First-principles data

* reaction Mo(N(CH3)2)4* → Mo(N(CH3)2)3* + N(CH3)2* on Mo(110) precovered with 5.7 CH3 per nm², 1.75 nm² surface supercell: rev-vdW-DF2 length of the breaking Mo-N bond in the transition state 2.49 Å, ν_imag of the transition state (magnitude, slab frozen) 166 1/cm, net QTAIM charge on the adsorbate in the transition state -0.94 e, ZPE correction to the forward barrier -0.01 eV